{"formula": "Ti₂AlC MAX phase", "xc": "r2SCAN meta-GGA", "temperature coefficient of resistivity at 300 K [% per K]": 0.45, "electrical resistivity at 77 K [μΩ·cm]": 0.66, "lowest 8 nm nanowire resistivity among the three axes at 300 K [μΩ·cm]": 17, "300 K current-weighted mean free path of conduction electrons [nm]": 16, "transport relaxation time τ_tr (Drude model, 300 K) [fs]": 28, "carrier thermal conductivity at 300 K according to the Wiedemann–Franz law [W/m-K]": 65}